Calculated properties

SrBe₂As₂ (I4/mmm, No. 139) was studied in r²SCAN, where its atomic volume equals 18.5 Å^3/atom.
Within r²SCAN, marcasite-type RuSb2 (Pnnm) is found to have a shear elastic modulus of 88 GPa and a Young's modulus E of 215 GPa.